Calculated properties

Ni2Se [Cmcm] | r²SCAN+rVV10 | density of states within about 0.2 eV of the Fermi energy: 1.044 states/eV per atom
LuTe (lutetium monotelluride) [#129] | HISS | density of states within about 0.2 eV of the Fermi energy: 0.439 states/eV per atom | average Fermi velocity: 5.860 10⁵ m/s
BaCuAl6 [P4/mmm] | PBEsol | density of states within about 0.2 eV of the Fermi energy: 0.273 states/eV per atom | polycrystalline shear modulus in the Voigt-Reuss-Hill approximation: 44.54 GPa | isotropic Young's modulus in the Voigt–Reuss–Hill (VRH) scheme: 109.6 GPa | elastic constant C11: 122.1 GPa | elastic constant C12: 22.25 GPa | elastic constant C13: 46.79 GPa
NbTiC2 [#123], on the lattice of ZrTiC2 | r²SCAN-L | density of states within about 0.2 eV of the Fermi energy: 0.361 states/eV per atom | average Fermi velocity: 5.773 10⁵ m/s
SbTe3 [#123] | PBEsol (remark: doubtful) | density of states within about 0.2 eV of the Fermi energy: 0.528 states/eV per atom | average Fermi velocity: 12.26 10⁵ m/s
Pb2ZrNbO6 [#160] | r²SCAN-L | density of states within about 0.2 eV of the Fermi energy: 0.415 states/eV per atom
Pt5SnSi [#123] | vdW-DF | density of states within about 0.2 eV of the Fermi energy: 0.166 states/eV per atom
ε-Ag3Sn, -0.75% uniaxial strain along [010] | PBEsol (remark: doubtful) | density of states within about 0.2 eV of the Fermi energy: 0.260 states/eV per atom
VTa2 [#164] | LAK | density of states within about 0.2 eV of the Fermi energy: 1.532 states/eV per atom | average Fermi velocity: 2.996 10⁵ m/s
CaGa6 [#123], on the lattice of SrGa6 | HSEsol | density of states within about 0.2 eV of the Fermi energy: 0.262 states/eV per atom
Ti3Te4 [#166] | optB86b-vdW | density of states within about 0.2 eV of the Fermi energy: 1.210 states/eV per atom | electron spin polarization in an energy window around EF: 69.60 % | maximum atom-resolved spin moment: 1.117 μB
YRu2P2 [#139] | HSEsol | density of states within about 0.2 eV of the Fermi energy: 0.266 states/eV per atom
SrPdSi [P63/mmc] | optPBE-vdW | density of states within about 0.2 eV of the Fermi energy: 0.969 states/eV per atom
TiVSi [#129], -1% uniaxial strain along [100] | N12 | density of states within about 0.2 eV of the Fermi energy: 0.544 states/eV per atom | E_strain: 0.000 meV atom⁻¹ | uniaxial stress (tension positive): 0.007 GPa
Ni3Sn-type LaAl3 [P63/mmc] | vdW-DF2 (remark: doubtful) | density of states within about 0.2 eV of the Fermi energy: 0.326 states/eV per atom
La2NiPd [#123] | PBEsol | density of states within about 0.2 eV of the Fermi energy: 0.957 states/eV per atom | isotropically averaged Drude plasma energy: 5.190 eV | intraband plasma energy for polarisation parallel to the basal plane: 5.317 eV | c-axis Drude plasma frequency: 4.925 eV | direction-averaged resistivity scaling figure of merit (ρ0λ): 9.256 10⁻¹⁶ Ω m² | (ρλ)_ab: 8.699 10⁻¹⁶ Ω m²
SrRhSn [#129] | HISS | density of states within about 0.2 eV of the Fermi energy: 0.446 states/eV per atom
PtGeSTe [C2/m] | PBEsol | density of states within about 0.2 eV of the Fermi energy: 0.491 states/eV per atom
AuB [#164], on the lattice of PtB | LAK | density of states within about 0.2 eV of the Fermi energy: 0.428 states/eV per atom | average Fermi velocity: 6.806 10⁵ m/s
V4NiGa [Cmmm] | r2SCAN | density of states within about 0.2 eV of the Fermi energy: 1.458 states/eV per atom | isotropically averaged Drude plasma energy: 3.292 eV | direction-averaged resistivity scaling figure of merit (ρ0λ): 9.257 10⁻¹⁶ Ω m²
HfZn2 [#191] | HSE06 | density of states within about 0.2 eV of the Fermi energy: 0.437 states/eV per atom | average Fermi velocity: 6.269 10⁵ m/s
AlB2 [P6/mmm], +0.5% uniaxial strain along [0001] | r2SCAN | density of states within about 0.2 eV of the Fermi energy: 0.117 states/eV per atom | E_strain: 0.351 meV atom⁻¹ | uniaxial stress (tension positive): 2.116 GPa
Ni2AuIn [P4/mmm] | LDA | density of states within about 0.2 eV of the Fermi energy: 0.312 states/eV per atom
Hf3Bi [#223], on the lattice of Nb3Bi | PBEsol | density of states within about 0.2 eV of the Fermi energy: 1.093 states/eV per atom